DFT results

Formula  Symmetry  Case  Method  Remark  Result
Ga<sub>2</sub>SeTe<sub>2</sub>  Cc  (010) slab, 14.0 Å thick film  r²SCAN  -  VBM depth below vacuum 5.35 eV
InAl2AsSb2  Imm2  -  WC  -  polycrystalline longitudinal elastic wave velocity v<sub>l</sub> 4.471 km/s; transverse acoustic velocity v<sub>T</sub> in polycrystalline form 2.483 km/s; Debye temperature derived from elastic moduli 267.6 K
CoIr<sub>2</sub>Mo  I4/mmm  (100) slab, 7.6 Å thick film  vdW-DF-cx  doubtful: it includes the strain energy of another functional's geometry  surface energy 3.74 J/m2
BaCuBiSe3  P-1  -  r²SCAN  -  a 4.211 Å; length of lattice vector b 9.019 Å; c-axis lattice parameter 9.225 Å